wet-etch step in which aqueous F⁻ breaks the Ge-N bond of Ge(OH)3-NH2 (a surface cluster model of surface-oxidized germanium nitride), 3 additional explicit H₂O, etchant at 1 mol L⁻¹, associative reaction path; ωB97M-V/C-PCM//B3LYP-D4 (remark: this method missed its lab check; the change with temperature is unreliable); log10(k_Eyring/s⁻¹) per bond at 80 °C with 1 mol/L etchant 6.6
reaction Ru(CH2CHCHCH2)(PhEt)(g) + 16 CH3CH(CH3)OH(g) → Ru(s) + 16 CH3C(CH3)O(g) + 12 CH4(g), PhEt: ethylbenzene; RPBE//rev-vdW-DF2 (remark: this method missed its lab check, putting depositions too far uphill); reaction energy without zero-point or thermal corrections -5.20 eV; reaction free energy at 200 °C with each gas at 1 bar -15.80 eV; reaction free energy at 300 °C with each gas at 1 bar -17.67 eV; reaction free energy at 400 °C with each gas at 1 bar -19.53 eV
a-InGaZnO4 (cooling rate 3 K/ps), Ga atom (bonded to 4 O; 3.75 Å from the defect) at an O vacancy (charge +2; the missing O was bonded to 3 In; nearest metals In at 2.2 Å, In at 2.3 Å, In at 2.4 Å, Zn at 2.8 Å and Ga at 3.4 Å); LAK on r2SCAN geometries (remark: such values missed their lab check; a learned potential made the glass; includes a lasting rearrangement of the glass); gallium-71 quadrupolar coupling C_Q 23.1 MHz
gas-phase dissociation SnMe(OMe)⁺ → Sn(OMe) + CH3⁺; ωB97M-V//ωB97X-D3(BJ) (remark: not checked against measurements); ΔE_diss(0 K) 4.14 eV
amorphous In-Ga oxide (In:Ga = 3:1), O atom (neighbours Ga at 1.82 Å (which has 4 O), In at 2.06 Å (5 O), In at 2.22 Å (6 O)), defect-free, quenched sample 4; r2SCAN (remark: not checked against measurements; a learned potential made the glass); ΔEB(O 1s, initial state) with respect to the pristine-film O average 0.34 eV
amorphous SiO2 with 4.1 OH per nm², reaction O-H* + Si(nPr)Cl3 → O-SiCl3* + C3H8 (first ligand exchange), 1.45 nm² cell; r2SCAN+rVV10 (remark: not checked against measurements; one patch of a glass that a learned potential made); adsorption energy before reaction (negative if bound) -0.79 eV; energy change on going from the separated reactants to the separated products -1.43 eV; pre-desorption reaction energy, from separated reactants to adsorbed products -1.73 eV; desorption energy E_des (gaseous product) 0.31 eV
otherwise clean GaN(10-10), reaction SiH3* + H* → SiH2* + H2(g) (elimination from an adsorbed fragment; the group's H leaves with the other site's H) at two bonded surface atoms (Ga-H and N-SiH3), 1.32 nm² cell; transition-state theory on ωB97M-V//r2SCAN+rVV10 (remark: not checked against measurements; the products lie above the transition state); log10 of the rate constant in s⁻¹ at 700 °C 1.9; log10 of the rate constant in s⁻¹ at 900 °C 3.9; log10 of the rate constant in s⁻¹ at 1100 °C 5.3
α-Al2O3, silver-for-aluminum substitution (AgAl), off-centre Ag configuration, q = -2, n_def = 1 × 10^20 cm^-3, phonon–electron scattering omitted, directional avg.; r2SCAN + T-matrix and Boltzmann transport (remark: this method missed its lab check on dopants that give free carriers; the defect's scattering is probably a little low; may not be converged in the phonon mesh); κL reduction at 300 K 34 %; additional thermal resistivity at 300 K 13 m K/kW
W in Im-3m, 0° (screw) 1/2⟨111⟩ dislocation, Burgers vector b = 1/2⟨111⟩, dislocation line ∥ ⟨111⟩, periodic dipole array, core–core distance 24 Å; RPBE on PBEsol geometries (remark: not checked against measurements); line energy of the dislocation, sum of core energy and elastic strain energy 1.436 eV/Å
ring-to-chain isomerization of adsorbed C6 on Si-terminated Mo3Si(110), chain-C6: a chain of bare carbon atoms, ring-C6: a ring of bare carbon atoms; harmonic transition-state theory on RPBE//rev-vdW-DF2; log10 of the forward rate constant in s⁻¹ at 200 °C 6.6; log10 of the forward rate constant in s⁻¹ at 300 °C 7.8; log10 of the forward rate constant in s⁻¹ at 400 °C 8.7; log10 of the reverse rate constant in s⁻¹ at 300 °C 1.3
clean Si(001)-2×1, band of the rock of AsH2 bonded to Si (one mode per cell) at the reacting site after the step AsH3(g) → AsH2* + H* (at the two atoms of one dimer (bare Si and bare Si)), 2.4 nm² cell; r2SCAN+rVV10 (remark: not checked against measurements; this method's intensities are noisy on Si and Ge, and weak ones by twofold or more; the product may have lower forms); IR intensity per cell with the field normal to the surface 1.9 km/mol
N transfer from adsorbed HfHN to the Hf/N-terminated HfN(100) surface to give HfH* and N*; rev-vdW-DF2 (remark: this method missed its lab check; the program warned about an electronic state; the saddle has no imaginary mode on a rigid slab; the top lies below the separated reactants or products); reaction barrier measured from the adsorbed reactant 2.80 eV